Relaxed structures from a DFT study of these cases:
- a Si dangling bond (backed by two O and one Si) with added Cl near the interface of SiO2 on Si(001) (model 2)
- a Si dangling bond (backed by two O and one Si) near the interface of SiO2 on Si(001) (model 2)

They can include metastable forms and reference structures, such as a clean host or a free molecule. Learned potentials proposed many of the starting structures, and made any amorphous part.

A periodic cell (ClH5O84Si167), relaxed in r2SCAN:
257
Lattice="12.1738 0 0 0 12.1738 0 0.0833 -0.0539 29.9199" pbc="T T T"
H 12.112 8.186 0.054
Si 9.058 6.956 0.21
Si 7.012 10.749 0.549
Si 4.097 5.25 0.664
O 7.838 7.933 0.671
Si 0.912 0.409 0.837
O 8.6 5.574 0.92
H 3.518 1.232 1.114
Si 10.054 3.004 1.087
O 3.857 6.802 1.051
Si 11.156 7.757 1.09
O 2.031 11.425 1.139
Si 4.902 1.763 1.216
Si 0.017 4.093 1.216
Si 10.891 11.639 1.265
Si 7.305 8.843 1.946
O 2.979 9.101 1.878
Si 6.136 0.058 2.213
Si 8.728 4.588 2.223
Si 1.123 2.335 2.305
Si 4.726 3.76 2.367
Si 3.533 7.651 2.408
Si 2.504 10.564 2.449
Si 9.91 1.15 2.484
Si 12.048 6.066 2.457
Si 10.984 9.651 2.468
Si 6.733 4.269 3.525
Si 5.579 7.997 3.503
Si 7.92 0.659 3.636
Si 9.024 9.184 3.623
Si 4.344 11.495 3.611
Si 2.951 3.002 3.678
Si 1.791 6.673 3.696
Si 10.268 5.455 3.814
Si 0.63 10.22 3.825
Si 11.637 1.81 3.878
Si 6.128 6.121 4.887
Si 3.672 1.16 4.971
Si 7.302 2.477 4.985
Si 2.389 4.837 5.044
Si 9.636 7.344 5.041
Si 4.934 9.712 5.011
Si 8.487 10.991 5.016
Si 0.044 12.102 5.127
Si 10.966 3.655 5.154
Si 1.22 8.426 5.162
Si 5.482 1.823 6.343
Si 4.293 5.47 6.297
Si 1.891 0.558 6.413
Si 9.108 3.029 6.419
Si 7.854 6.695 6.398
Si 11.502 7.88 6.427
Si 3.103 9.087 6.398
Si 6.7 10.353 6.401
Si 10.332 11.532 6.402
Si 0.616 4.266 6.478
Si 6.094 0.007 7.732
Si 4.88 3.651 7.708
Si 3.689 7.26 7.732
Si 9.739 1.19 7.755
Si 1.25 2.396 7.764
Si 8.5 4.865 7.757
Si 12.147 6.082 7.811
Si 7.279 8.521 7.761
Si 10.938 9.718 7.777
Si 2.485 10.915 7.767
Si 7.922 0.578 9.101
Si 11.587 1.774 9.111
Si 3.068 3.03 9.11
Si 6.688 4.237 9.114
Si 10.323 5.449 9.143
Si 1.849 6.697 9.106
Si 5.469 7.903 9.125
Si 9.109 9.103 9.118
Si 0.625 10.324 9.105
Si 4.293 11.566 9.116
Si 3.674 1.2 10.488
Si 7.294 2.383 10.458
Si 10.948 3.594 10.46
Si 2.448 4.862 10.457
Si 6.101 6.08 10.467
Si 9.726 7.295 10.483
Si 1.247 8.519 10.479
Si 4.875 9.746 10.478
Si 8.533 10.938 10.472
Si 0.033 12.131 10.498
Si 9.122 2.953 11.808
Si 0.606 4.238 11.788
Si 4.283 5.464 11.818
Si 7.912 6.69 11.847
Si 11.572 7.909 11.811
Si 6.705 10.356 11.82
Si 10.372 11.498 11.845
Si 1.868 0.561 11.872
Si 5.492 1.79 11.861
Si 3.051 9.177 11.855
Si 1.257 2.433 13.144
Si 8.489 4.79 13.12
Si 12.121 6.058 13.124
Si 3.69 7.323 13.127
Si 9.724 1.127 13.193
Si 4.917 3.646 13.19
Si 7.362 8.577 13.18
Si 11.035 9.701 13.248
Si 6.048 12.118 13.238
Si 2.451 10.939 13.342
Si 11.604 1.777 14.449
Si 1.8 6.732 14.367
Si 3.091 3.031 14.508
Si 10.275 5.395 14.472
Si 5.529 7.948 14.48
Si 7.889 0.484 14.568
Si 6.742 4.217 14.587
Si 9.211 9.098 14.59
Si 0.606 10.345 14.739
Si 4.297 11.501 14.736
Si 2.54 4.984 15.686
Si 10.971 3.568 15.786
Si 6.346 6.208 15.811
Si 7.389 2.347 15.909
Si 9.419 7.102 15.853
Si 1.16 8.36 15.945
Si 12.162 0.128 16.015
Si 3.675 1.265 15.966
Si 8.613 10.899 16.001
Si 4.896 9.57 16.088
O 7.86 6.709 16.427
Si 0.617 4.456 16.948
Si 4.179 6.138 16.998
Si 11.509 7.278 17.113
Si 10.105 0.232 17.218
Si 9.353 2.563 17.196
Si 1.802 0.89 17.344
Si 5.49 2.079 17.256
Si 3.199 8.297 17.266
Si 6.914 9.91 17.385
O 12.127 5.834 17.574
O 5.263 3.624 17.718
H 2.155 11.927 18.235
O 6.708 11.256 18.282
Si 1.486 2.983 18.518
O 11.396 8.048 18.534
Si 4.239 4.5 18.623
O 5.617 1.344 18.694
O 9.116 3.328 18.658
O 2.982 8.593 18.878
O 2.939 3.591 18.989
O 9.885 10.087 19.108
Si 7.366 8.317 19.23
O 6.313 7.094 19.437
O 8.896 7.753 19.404
Si 10.307 11.622 19.4
Si 6.002 12.13 19.431
Si 10.285 8.601 19.54
O 0.548 2.903 19.841
O 4.58 11.434 19.79
O 4.933 4.919 20.026
O 11.836 11.725 19.981
Si 8.912 3.205 20.269
Si 2.952 8.33 20.48
O 9.235 12.119 20.507
O 7.813 2.086 20.596
Si 5.418 6.352 20.598
O 2.228 12.135 20.76
Si 7.741 0.493 20.91
O 10.33 2.781 20.911
O 4.1 7.253 20.906
O 1.464 7.886 20.943
O 8.342 4.533 21.02
O 11.006 8.673 20.974
Cl 7.054 9.463 20.965
Si 3.583 11.27 21.041
Si 11.907 2.728 21.217
O 3.243 9.714 21.245
Si 0.666 12.085 21.212
Si 12.219 7.902 21.726
O 0.176 1.309 21.848
O 11.716 6.371 21.798
O 6.335 5.998 21.892
O 0.072 3.851 22.305
Si 7.369 4.808 22.307
O 0.639 10.953 22.336
O 4.417 11.756 22.325
H 7.569 0.239 22.357
O 6.59 3.447 22.754
Si 11.997 5.293 22.954
O 0.129 8.603 23.197
O 8.237 5.252 23.609
Si 12.21 10.175 23.597
O 1.153 5.774 23.714
O 4.955 1.615 23.784
O 10.693 10.708 23.807
Si 4.544 0.061 23.852
O 10.809 5.333 24.031
Si 6.124 2.669 24.099
O 3.1 11.992 24.536
Si 9.424 4.807 24.626
O 9.556 3.191 24.727
O 5.67 11.43 24.671
O 7.342 1.862 24.816
O 8.175 10.674 24.778
O 0.947 10.479 24.91
O 3.231 5.201 25.022
O 5.582 6.38 24.952
O 6.3 8.904 24.958
Si 9.706 11.097 25.03
O 5.518 3.771 25.104
O 9.676 0.544 25.215
Si 1.646 5.394 25.19
Si 8.845 1.922 25.431
Si 6.701 10.415 25.365
Si 4.741 5.113 25.505
Si 2.357 10.982 25.546
O 0.967 3.968 25.606
Si 6.034 7.62 25.883
O 3.306 9.718 25.894
O 9.205 5.465 26.091
O 1.27 6.616 26.194
O 10.269 10.181 26.238
O 2.905 2.436 26.564
O 7.371 7.253 26.714
O 0.442 1.546 26.818
Si 1.371 2.9 26.766
O 4.851 7.919 26.945
O 8.775 2.227 27.015
O 6.66 10.539 26.998
O 2.114 11.714 26.962
O 4.725 5.177 27.122
H 3.619 2.668 27.169
Si 8.268 6.036 27.278
Si 3.719 9.002 27.298
O 12.003 8.507 27.493
Si 1.076 7.431 27.585
Si 11.098 9.871 27.58
Si 0.862 0.231 27.702
O 7.299 4.822 27.765
O 2.41 8.296 27.93
O 11.952 11.22 27.875
O 5.421 2.924 28.074
O 1.136 3.691 28.14
Si 5.764 4.516 28.153
O 5.49 0.298 28.269
O 4.401 10.058 28.335
Si 5.817 10.871 28.371
O 9.259 0.143 28.496
Si 8.867 1.716 28.53
O 9.14 6.609 28.522
O 0.902 6.277 28.729
O 9.976 9.772 28.773
Si 5.853 1.682 29.038
O 1.222 0.764 29.189
O 7.447 1.831 29.287
Si 1.3 4.786 29.294
O 9.875 2.635 29.397
O 5.486 5.124 29.615
Si 9.372 11.089 29.589
O 2.873 4.725 29.745
